Calculated properties

monoclinic ZrO2 [P21/c], F on O's site next to Sc on Zr's site, charge +1, spin 1/2, on the O site with 3 Zr at a mean 2.09 Å, about C1 symmetry, nucleus: Sc with 6 O at 2.08 to 2.22 Å and 1 F at 2.19 Å, part of the defect, 2.16 Å from the atom with the most spin | DD-PBE0 on HSE06 geometries (remark: not checked against measurements) | scandium-45 quadrupole coupling constant (QCC) -16.1 MHz
o-hafnium oxide [Pca21, No. 29], H_i-Sc_Hf, charge -1, spin 1/2, about C1 symmetry, nucleus: Sc with 7 O at 2.11 to 2.31 Å and 1 H at 2.39 Å, part of the defect, 2.39 Å from the atom with the most spin | r2SCAN on HSE06 geometries (remark: not checked against measurements; this charge is never the stable one; the electron may be partly the host's own) | scandium-45 quadrupole coupling constant (QCC) -10.3 MHz